{"compound": "O/Ru(10-10) at a coverage of 17.4 atoms/nm²", "system": "recoil ejection of O from the surface, single recoil event of 6.749 eV, outermost O knocked outward at 0° to the surface normal, 2 O-Ru bonds to the substrate, 0.92 nm² supercell at 0 K", "method": "r2SCAN molecular dynamics", "magnetic moment within the O's atomic spheres (at 6.14 fs) [μB]": 0.21, "magnetic moment within the O's atomic spheres (at 13.39 fs) [μB]": 0.86, "magnetic moment within the O's atomic spheres (at 22.59 fs) [μB]": 1.06, "magnetic moment within the O's atomic spheres (at 34.46 fs) [μB]": 1.27, "magnetic moment within the O's atomic spheres (at 49.48 fs) [μB]": 1.39, "magnetic moment within the O's atomic spheres (at 72.99 fs) [μB]": 1.47}
{"compound": "zinc-blende boron nitride", "system": "carbon–magnesium defect pair (C_B–Mg_B), defect charge 0, Cs point symmetry", "method": "r²SCAN", "bond length C-N (the shortest at the defect) [Å]": 1.431, "net spin moment [μB]": 0}
{"compound": "cubic BN (F-43m) with Si on 3.12% of the B sites (2.7×10²¹ cm⁻³)", "system": "periodic array of neutral dopants, at the undoped r2SCAN lattice, no spin-orbit coupling", "method": "HSE06 on r2SCAN geometries", "remark": "this method missed its lab check", "optical effective mass (undoped host with as many electrons in rigid bands) [m_e]": 0.431, "unscreened plasma energy (undoped host with as many electrons in rigid bands) [eV]": 2.92}
{"compound": "(Sr, Hf) co-substituted perovskite CaTiO3 (1 Sr on Ca sites and 1 Hf on Ti sites per 8 formula units)", "system": "one SQS realization, zero-stress geometry, s.g. P1, a ≤ b ≤ c in pseudocubic notation", "method": "PBEsol", "remark": "the same calculation in r2SCAN+rVV10 missed its lab check; the perovskite cell's tilts and polarity may come from its cation order; the cell is polar, so this may be a frozen ferroelectric's response", "soft-mode frequency along a [cm-1]": 69, "soft-mode frequency along b [cm-1]": 103, "soft-mode frequency along c [cm-1]": 103, "soft-mode share of the ionic permittivity along a": 0.29, "soft-mode share of the ionic permittivity along b": 0.23, "soft-mode share of the ionic permittivity along c": 0.28}
{"compound": "unmodified GaN (10-10) surface", "system": "ordered monolayer of the sulfonic acid C10H5F17O3S (R-SO3H → RSO3* + H*, R = 1H,1H,2H,2H-perfluorodecyl, H* on a surface anion)", "method": "r2SCAN+rVV10 on rev-vdW-DF2 geometries", "remark": "this kind of calculation missed its lab check", "packing density with the lowest energy per molecule (out of 2.03, 2.43 and 3.04) [molecules/nm²]": 2.03}
{"compound": "4H-SiC", "space_group": "P63mc", "system": "Re on C's site, 4H polytype, quasi-cubic (k) C site, charge +1, 2 unpaired electrons, Re relaxed off the site, no free-carrier scattering, 1e20 defects/cm³", "method": "r2SCAN + T-matrix and Boltzmann transport", "remark": "this method missed its lab check on dopants that give free carriers; the defect's scattering is probably a little low; leaves out scattering by the defect's spin or reorientation", "mean phonon-defect scattering rate from the force-constant change alone (2 THz) [ns⁻¹]": 0.19, "mean phonon-defect scattering rate from the force-constant change alone (3 THz) [ns⁻¹]": 1.0, "mean phonon-defect scattering rate from the force-constant change alone (4 THz) [ns⁻¹]": 3.7, "mean phonon-defect scattering rate from the force-constant change alone (6 THz) [ns⁻¹]": 48, "mean phonon-defect scattering rate from the force-constant change alone (8 THz) [ns⁻¹]": 190, "mean phonon-defect scattering rate from the force-constant change alone (12 THz) [ns⁻¹]": 150}
{"compound": "surface reaction Mo((CH3)3CN)2Cl2(a) → Mo((CH3)3CN)Cl2(a) + (CH3)3CN(a) on Mo(110) with a preadsorbed Zn density of 14.3 nm⁻²", "system": "1.75 nm² surface supercell", "method": "harmonic transition-state theory on RPBE//rev-vdW-DF2", "remark": "the barrier may be far too high, as the top wasn't joined to the reactant; no saddle, as the path falls straight to the products; may be too fast, as any rise to the separated fragments isn't counted", "log10 of the reaction probability per collision from the gas (300 °C)": -25.5}
{"compound": "hafnon (hafnium(IV) silicate)", "system": "nitrogen–silicon defect pair (N_O–Si_Hf), defect charge 0, Cs point symmetry", "method": "PBEsol at r2SCAN's lattice", "remark": "may depend on the cell's size and k-points", "mean distance from Si to 3 O neighbours (for the defect's Si) [Å]": 1.838, "bond length N-Si (the shortest at the defect) [Å]": 1.768}
{"compound": "aluminium nitride (AlN)", "system": "yttrium–zinc defect pair (Y_Al–Zn_Al), charge +1, spin 1, about C1 symmetry, nucleus: Al with 4 N at 1.85 to 1.88 Å, 1.87 Å from the atom with the most spin", "method": "HSE06", "remark": "the isotropic part lacks core polarization", "isotropic ²⁷Al hyperfine coupling a [MHz]": -12.6, "axial ²⁷Al hyperfine coupling b (A∥ = a + 2b) [MHz]": 0.42}
{"compound": "gaseous ZnC5H13NO, the monomer of Zn4(C4H10NO)4(Me)4 (C4H10NO has SMILES CCN([O-])CC)", "system": "from the P21/c crystal, 4 f.u. per primitive cell", "method": "rev-vdW-DF2", "dipole moment [D]": 1.27}
{"compound": "α-quartz GeO2", "space_group": "P3121", "system": "Ti on Ge's site, charge +1, spin 1/2, about C1 symmetry, nucleus: O with 1 Ge at 1.76 Å and 1 Ti at 1.77 Å, 2.89 Å from the atom with the most spin", "method": "DD-PBE0 on HSE06 geometries", "remark": "a lower, rearranged state exists", "isotropic ¹⁷O hyperfine coupling a [MHz]": -8.23, "axial ¹⁷O hyperfine coupling b (A∥ = a + 2b) [MHz]": -8.54, "quadrupole coupling eQVzz/h of ¹⁷O [MHz]": -4.06, "net spin on the atom (in its Voronoi cell) [electrons]": 0.050}
{"compound": "MoP", "space_group": "P-6m2", "system": "Be migration by the vacancy mechanism, on Mo's site, paired with a vacancy of Mo", "method": "PBEsol on r2SCAN geometries", "remark": "not checked against measurements; a structure wasn't relaxed in its final electronic state; an upper bound; activation energies built on it missed their lab check", "migration barrier (within the (001) plane) [eV]": 3.97, "upper bound on the migration barrier (in all three dimensions) [eV]": 4.24, "top of the highest hop in which the guest moves (above the lowest guest-vacancy pair) [eV]": 3.01}
{"compound": "Si-N bond breaking by 2 HF (aqueous, Si3N4 cluster model Si(NH2)F2-NHSiH3)", "system": "explicit solvation by 3 extra waters, 1 molar etchant in preassociated form, associative channel", "method": "PBE0-D3(BJ)/SMD//B3LYP-D4", "remark": "this method missed its lab check; in ωB97M-V/SMD it lies below a neighboring minimum, so is no barrier from that side", "Gibbs energy of the third transition state relative to the separated reactants (2 H transfers, 25 °C) [kJ/mol]": -43.5}
{"compound": "amorphous In-Ga-Zn oxide (In:Ga:Zn = 2:3:1)", "system": "O atom (bonded to 1 In and 2 Ga; to 1 In and 3 Ga without the defect; 3.96 Å from the defect) at interstitial H (charge +1; as a hydroxyl; nearest metals Ga at 2.4 Å, Ga at 2.6 Å, In at 2.7 Å, Ga at 2.8 Å and Ga at 3.0 Å)", "method": "r²SCAN", "remark": "not checked against measurements; a learned potential made the glass; without the cell's charged background, about 0.2 eV higher per unit of positive charge; with the core hole its sign may differ", "initial-state O 1s binding-energy shift (relative to its element's mean in the defect-free film) [eV]": 0.52, "initial-state O 1s binding-energy shift (relative to the same atom without the defect) [eV]": 0.04}
{"compound": "bare monoclinic HfO2(-111)", "system": "one impact of a neutral 25 eV Br atom, incident along the normal, on a line that passes 0.80 Å from O 1.2 Å below the top and 1.59 Å from Hf 1.2 Å below the top, slab at 0 K", "method": "r2SCAN+rVV10 on r2SCAN geometries", "remark": "not checked against measurements; one trajectory, not a mean", "lasting energy change (of the relaxed slab holding the Br and whatever left it, at rest, over the untouched slab and the free projectile) [eV]": -1.06}
{"compound": "amorphous LaAlO3", "system": "one Ne atom, at one cell's bottleneck, in a ring of 1 Al, 3 La and 4 O atoms, centred 1.43 Å from the nearest atom of the undisturbed glass, closest contact Ne to O 2.36 Å", "method": "rev-vdW-DF2 on r2SCAN+rVV10 geometries", "remark": "not checked against measurements; a learned potential made the glass; bonds of the glass change; the top is approximate, as no saddle converged", "barrier to permeation (highest point of the easiest path through the glass, relative to the free gas) [eV]": 2.33, "barrier to diffusion (highest point of the easiest path through the glass, relative to the lowest site) [eV]": 2.03}
{"compound": "amorphous In-Ga-Zn oxide (In:Ga:Zn = 2:2:1)", "system": "Zn atom (bonded to 4 O; 2.98 Å from the defect) at interstitial H (charge +1; as a hydroxyl; nearest metals In at 2.7 Å, Zn at 2.9 Å, In at 3.0 Å, Zn at 3.0 Å and In at 3.0 Å)", "method": "r²SCAN", "remark": "such values missed their lab check; a learned potential made the glass; includes a lasting rearrangement of the glass; the sign means little, as η is near 1", "quadrupole coupling C_Q of ⁶⁷Zn [MHz]": -23.6, "field-gradient asymmetry η": 0.99}
{"compound": "Cu(Me-amd) adsorbed on Al-terminated θ-CuAl2(001) precovered with 2.7 CH3CH(CH2)CH3 per nm²", "system": "1.46 nm² cell, Me-amd: N,N'-dimethylacetamidinate", "method": "RPBE//rev-vdW-DF2", "remark": "the same calculation in rev-vdW-DF2 missed its lab check on clean surfaces; the surface itself rearranges; an adsorbed state may be short-lived; the search may have missed a lower arrangement of the layer", "change in adsorption energy from the clean surface (positive if weaker) [eV]": 0.93}
{"compound": "Sb-doped ZnSe (F-43m, 6.25% of Se sites substituted, 1.4×10²¹ cm⁻³)", "system": "periodic dopants in charge state q = 0, undoped lattice parameters from r2SCAN, w/o SOC", "method": "HSE06 on r2SCAN geometries", "remark": "not checked against measurements; its carriers are neither clearly free nor bound; the valence band edge is ill-defined", "calculated mean energy of the majority-spin impurity band in the gap (above the valence band edge) [eV]": 0.12, "calculated bottom of the majority-spin impurity band in the gap (above the valence band edge) [eV]": -0.16, "calculated top of the majority-spin impurity band in the gap (above the valence band edge) [eV]": 0.42, "filling of the majority-spin impurity band in the gap [%]": 100, "share on Sb of the majority-spin impurity band in the gap [%]": 37, "share on Sb's neighbors of the majority-spin impurity band in the gap [%]": 15}
{"compound": "unsupported (101) nanosheet comprising 5 cationic layers of t-Hf0.5Zr0.5O2 (P42/nmc)", "system": "hkl relative to a 3.6 Å × 3.6 Å × 5.2 Å cell, alternating Hf and Zr cation planes, each surface covered with 5 H2O per 45 Å² cell", "method": "PBEsol on r2SCAN+rVV10 geometries", "remark": "not checked against measurements; it may have no barrier to the lower form; only metastable", "energy relative to the bulk monoclinic (P21/c) phase and free H2O at 0 K [meV per cation]": -66.1}
{"compound": "Pt at the coincidence interface of Mo(110) with O-terminated α-quartz SiO2(0001)", "system": "substituting on the most compressed Mo site, one solute atom per 1.19 nm², matched at 17:6 surface cells, rotated by 4.7°, SiO2 strained by -0.9% and -4.3%", "method": "r²SCAN", "remark": "not checked against measurements; an idealized interface, with no sites tried inside the SiO2; the partner has distorted", "segregation energy from a substitutional site in bulk Mo (negative if bound) [eV]": -0.16}
{"compound": "Fe replacing In near the interface of an amorphous HfO2 layer on amorphous In3GaZn2O8", "system": "interface 2, depth 0.7 Å into a-In3GaZn2O8, 6 oxygen neighbors", "method": "HISS", "remark": "one site in one model; includes a wider rearrangement of the stack; not converged with the cell's size", "effective correlation energy U (charge +1) [eV]": 0.97}
{"compound": "hexagonal tantalum(III) nitride (TaN)", "space_group": "P-62m", "system": "iridium diffusion by exchange with a vacancy, substitutional on the Ta site, paired with V_Ta", "method": "RPBE on r2SCAN geometries", "remark": "not checked against measurements; activation energies built on it missed their lab check", "migration barrier (along [001]) [eV]": 3.20, "upper bound on the migration barrier (in all three dimensions) [eV]": 4.53, "top of the highest hop in which the guest moves (above the lowest guest-vacancy pair) [eV]": 1.47}
{"compound": "O-substituted monolayer MoS2 (2.9 O per nm² on S sites)", "system": "recoil ejection of MoO2 from the surface, MoO2 (bridging ligands included) given a 19.18 eV kick normal to and out of the surface, 4 Mo-S and 4 O-Mo bonds to the surface, Mo lying 1.66 Å below the top atom, 1.40 nm² lateral cell, 0 K, one MD run", "method": "r2SCAN molecular dynamics", "gain in potential energy (at 9.85 fs) [eV]": 3.75, "gain in potential energy (at 23.33 fs) [eV]": 7.73, "gain in potential energy (at 38.95 fs) [eV]": 9.46, "gain in potential energy (at 54.53 fs) [eV]": 11.07, "gain in potential energy (at 75.9 fs) [eV]": 10.68, "gain in potential energy (at 96.1 fs) [eV]": 13.39}